DFT results

layer of (001)-oriented m-HfO<sub>2</sub> with an amorphous SiO<sub>2</sub> underlayer, O vacancy with added N (charge +2; spin moment 1 μB; 0.3 Å into the amorphous SiO2 from the interface; nearest its centre are N at 0.0 Å, O at 1.4 Å and Si at 1.8 Å) in a stack | PBEsol on HSE06 geometries (remark: atoms' shifts narrowly missed their lab check; one small model of the interface; includes a wider rearrangement of the stack; atoms move off their sites) | defect-induced initial-state O 1s core-level shift for one atom 2.9 Å from the defect center: 0.56 eV | defect-induced O 1s core-level binding energy shift (initial-state approximation, single atom at 3.0 Å from the defect centre, lower-valued of 2 groups there): 0.67 eV | initial-state contribution to the defect-induced O 1s binding-energy shift ΔE<sub>B</sub> of an individual atom 3.0 Å from the defect center (algebraically higher of 2 distinct shifts at that distance): 0.89 eV | defect-induced initial-state O 1s core-level shift for one atom 3.2 Å from the defect center: 1.31 eV | defect-induced initial-state O 1s core-level shift for one atom 3.3 Å from the defect center: 0.65 eV | defect-induced initial-state Hf 4f core-level shift for one atom 3.3 Å from the defect center: 0.81 eV
HfO2/SiO2 on Si(110), O vacancy (charge +2; 2.9 Å into the amorphous HfO2 from the SiO2/HfO2 interface nearest the channel's upper face; nearest its centre are O at 0.2 Å, Hf at 2.2 Å and Hf at 2.2 Å) in a stack | PBEsol on HSE06 geometries (remark: atoms' shifts narrowly missed their lab check; one small model of the interface; atoms move off their sites; the defect has rebonded away from its first site) | initial-state contribution to the defect-induced O 1s binding-energy shift ΔE<sub>B</sub> of an individual atom 2.6 Å from the defect center (algebraically higher of 2 distinct shifts at that distance): 0.33 eV | defect-induced initial-state O 1s core-level shift for one atom 2.7 Å from the defect center: 0.19 eV | defect-induced chemical shift of the oxygen 1s binding energy (initial state, one atom, 3rd highest value among 3 environments at 2.8 Å from the defect centre): 0.31 eV | defect-induced chemical shift of the oxygen 1s binding energy (initial state, one atom, 2nd highest value among 3 environments at 2.8 Å from the defect centre): 0.54 eV | change in O 1s binding energy on introducing the defect (initial-state model, single-atom value, highest among 3 kinds of site 2.8 Å from the defect centre): 1.00 eV | defect-induced initial-state O 1s core-level shift for one atom 3.1 Å from the defect center: 0.42 eV
amorphous Al<sub>2</sub>O<sub>3</sub> with an amorphous ZrO<sub>2</sub> overlayer, O vacancy (charge +2; 2.0 Å into the amorphous Al2O3 from the interface; nearest its centre are O at 1.8 Å, Al at 2.0 Å and Al at 2.0 Å) in a stack | PBEsol on HSE06 geometries (remark: atoms' shifts narrowly missed their lab check; one small model of the interface; includes a wider rearrangement of the stack) | initial-state contribution to the defect-induced O 1s binding-energy shift ΔE<sub>B</sub> of an individual atom 3.4 Å from the defect center (algebraically higher of 2 distinct shifts at that distance): 0.45 eV | defect-induced initial-state Al 2p core-level shift for one atom 3.4 Å from the defect center: 1.03 eV | defect-induced initial-state O 1s core-level shift for one atom 3.5 Å from the defect center: 0.18 eV | defect-induced initial-state Al 2p core-level shift for one atom 3.6 Å from the defect center: 0.76 eV
amorphous In<sub>3</sub>GaZn<sub>2</sub>O<sub>8</sub> with an amorphous HfO<sub>2</sub> overlayer, O vacancy (charge +2; 0.5 Å into the amorphous In3GaZn2O8 from the interface; nearest its centre are Zn at 2.1 Å, Hf at 2.2 Å and Ga at 2.4 Å) in a stack | PBEsol on HSE06 geometries (remark: atoms' shifts narrowly missed their lab check; one small model of the interface; includes a wider rearrangement of the stack) | change in O 1s binding energy on introducing the defect (initial-state model, single-atom value, highest among 3 kinds of site 2.8 Å from the defect centre): 0.69 eV | defect-induced initial-state O 1s core-level shift for one atom 3.0 Å from the defect center: 0.26 eV | defect-induced initial-state O 1s core-level shift for one atom 3.1 Å from the defect center: 0.20 eV | defect-induced initial-state O 1s core-level shift for one atom 3.2 Å from the defect center: 0.51 eV | defect-induced initial-state O 1s core-level shift for one atom 3.3 Å from the defect center: 0.41 eV | defect-induced initial-state Hf 4f core-level shift for one atom 3.7 Å from the defect center: 0.31 eV
GeO<sub>2</sub> on (001) germanium, interstitial H (charge -1; 1.0 Å into the amorphous GeO2 from the interface; nearest its centre are H at 0.0 Å, O at 1.0 Å and Ge at 2.0 Å) in a stack | PBEsol on HSE06 geometries (remark: atoms' shifts narrowly missed their lab check; one small model of the interface; includes a wider rearrangement of the stack; atoms move off their sites; the H stays a proton, with its electrons on the stack's own atoms) | defect-induced initial-state O 1s core-level shift for one atom 1.0 Å from the defect center: 0.50 eV | defect-induced initial-state Ge 2p core-level shift for one atom 2.0 Å from the defect center: -1.15 eV | defect-induced initial-state Ge 2p core-level shift for one atom 2.5 Å from the defect center: 0.17 eV | defect-induced initial-state O 1s core-level shift for one atom 2.6 Å from the defect center: -0.33 eV | defect-induced initial-state Ge 2p core-level shift for one atom 2.6 Å from the defect center: -0.09 eV | defect-induced chemical shift of the oxygen 1s binding energy (initial state, one atom, 3rd highest value among 3 environments at 3.0 Å from the defect centre): -0.62 eV
amorphous InGaZnO<sub>4</sub> with an amorphous SiO<sub>2</sub> overlayer, interstitial O (charge -2; 1.8 Å into the amorphous InGaZnO4 from the interface; nearest its centre are O at 0.0 Å, Zn at 1.9 Å and Ga at 1.9 Å) in a stack | PBEsol on HSE06 geometries (remark: atoms' shifts narrowly missed their lab check; one small model of the interface; includes a wider rearrangement of the stack) | defect-induced initial-state O 1s core-level shift for one atom 2.9 Å from the defect center: -0.49 eV | defect-induced O 1s core-level binding energy shift (initial-state approximation, single atom at 3.1 Å from the defect centre, lower-valued of 2 groups there): -0.33 eV | initial-state contribution to the defect-induced O 1s binding-energy shift ΔE<sub>B</sub> of an individual atom 3.1 Å from the defect center (algebraically higher of 2 distinct shifts at that distance): 1.16 eV | defect-induced O 1s core-level binding energy shift (initial-state approximation, single atom at 3.3 Å from the defect centre, lower-valued of 2 groups there): -0.44 eV | initial-state contribution to the defect-induced O 1s binding-energy shift ΔE<sub>B</sub> of an individual atom 3.3 Å from the defect center (algebraically higher of 2 distinct shifts at that distance): -0.28 eV | defect-induced initial-state In 3d core-level shift for one atom 3.3 Å from the defect center: -0.06 eV
amorphous SiO<sub>2</sub> with an amorphous Hf<sub>0.5</sub>Zr<sub>0.5</sub>O<sub>2</sub> overlayer, O vacancy (charge 0; 3.1 Å into the amorphous SiO2 from the interface; nearest its centre are Si at 1.4 Å, Si at 1.4 Å and O at 2.2 Å) in a stack | PBEsol on HSE06 geometries (remark: atoms' shifts narrowly missed their lab check; one small model of the interface) | initial-state contribution to the defect-induced O 1s binding-energy shift ΔE<sub>B</sub> of an individual atom 3.3 Å from the defect center (algebraically higher of 2 distinct shifts at that distance): 0.17 eV | defect-induced O 1s core-level binding energy shift (initial-state approximation, single atom at 3.6 Å from the defect centre, lower-valued of 2 groups there): -0.02 eV | initial-state contribution to the defect-induced O 1s binding-energy shift ΔE<sub>B</sub> of an individual atom 3.6 Å from the defect center (algebraically higher of 2 distinct shifts at that distance): 0.08 eV | defect-induced initial-state Si 2p core-level shift for one atom 3.6 Å from the defect center: -0.03 eV | defect-induced initial-state O 1s core-level shift for one atom 3.7 Å from the defect center: 0.01 eV